Simulation summary

Mg12In3Ga (space group P4/mmm)
functional: r²SCAN
unscreened plasma energy of free electrons: 7.45 eV
least unscreened plasma energy over polarisations: 7.33 eV
lowest plasmon: 11.57 eV
plasmonic quality −ε1/ε2 at 633 nm: 1.7
sunlight absorbed by an opaque piece: 17 %
daylight through a 10 nm film: 19 %

La₄SnAsS₂ (space group P2/m, monoclinic)
functional: r²SCAN+rVV10
unscreened plasma energy of free electrons: 3.02 eV
least unscreened plasma energy over polarisations: 2.95 eV
lowest plasmon: 11.64 eV
sunlight absorbed by an opaque piece: 65 %
daylight through a 10 nm film: 49 %
width of hyperbolic range: 0.00 eV